{"compound": "1T-VSe2", "space_group": "P-3m1", "system": "-1% uniaxial strain along [0001]", "method": "DFT-LDA", "density of states within about 0.2 eV of the Fermi level [states/eV per atom]": 0.752, "mean Fermi velocity [10⁵ m/s]": 3.221, "largest spin moment on one atom [μB]": 0.000}
{"compound": "AuPtScMg", "space_group": "No. 216", "system": "lattice parameters set to MgScPtCu values", "method": "PET-MAD-S 1.6 (machine-learned potential)", "remark": "without LO-TO splitting", "top optical phonon [cm-1]": 294}